DFT results

- VHf$_3$Se$_6$Te$_2$ (space group Pm), 2D sheet, layer count 2: r2SCAN+D3(BJ) (remark: doubtful: the run may have ended in a false, metastable or unconverged electronic or spin state) average nearest-neighbor distance ⟨d$_{NN}$⟩ 2.633 Å
- Cu$_3$NiCo(11$\bar{2}$0) surface (space group R3m), 3.7 Å thick layer: DFT (PBEsol) electron work function 4.58 eV
- LiAlO2 (space group I41/amd), (110) surface, 8.2 Å film: LAK computed smallest valence-to-conduction band gap at the same k-point 4.403 eV
- MnFe2Ni5 (space group C2/m): DFT (r2SCAN) a 7.795 Å, lattice parameter b 3.619 Å, unit cell dimension c 7.272 Å
- chalcopyrite AgAlSe2 (space group I-42d): DFT (PBEsol) Voigt–Reuss–Hill shear modulus 18.26 GPa, modulus of elasticity (Hill average) 49.88 GPa, C$_{11}$ 80.54 GPa, C$_{12}$ 54.76 GPa, C$_{13}$ 54.06 GPa, C$_{33}$ 72.90 GPa
- CuHfSc (space group I4mm): PET-MAD-S 1.6 (machine-learned potential) C$_{44}$ 58.52 GPa, Poisson's ratio from the Hill-averaged bulk and shear moduli 0.295, polycrystalline longitudinal sound velocity 4.033 km s⁻¹, transverse acoustic velocity v$_T$ in polycrystalline form 2.174 km s⁻¹, Debye temperature from elastic constants 271.5 K
- LaYS2 (space group R-3m): BLYP (remark: doubtful: it includes the strain energy of another functional's geometry) E$_{form}$ -2.15 eV per atom
- Tl$_3$PO$_4$ (space group P6$_3$), substitutional Sn on the P site, 1 out of 4: DFT (r2SCAN) computed width of the largest electronic gap close to E$_F$ 2.800 eV, computed occupied-unoccupied gap 0.000 eV
- Mg2CdS2Se (space group Cmc21): hybrid DFT (HSE06) computed width of the largest electronic gap close to E$_F$ 3.384 eV, computed occupied-unoccupied gap 3.384 eV
- Th3P4-type La$_3$S$_4$, substitutional C on the S site, 1 out of 16: DFT (r2SCAN) a 8.740 Å, mean dopant–neighbour distance over the 9 closest atoms 3.055 Å, volume change per atom -0.654 %
- ZrTaSe2Te2 (space group P-3m1), Nb substituting for Ta, 25% Nb: r2SCAN+D3(BJ) a 3.734 Å, unit cell dimension c 12.97 Å, mean dopant–neighbour distance over the 6 closest atoms 2.807 Å, volume change per atom -0.114 %
- Ga$_8$Ag$_3$Y$_3$ (space group C2/m), substitutional La on the Y site (17-fold site), 1 out of 6: PET-MAD-S 1.6 (machine-learned potential) ΔE$_{sub}$ -0.01 eV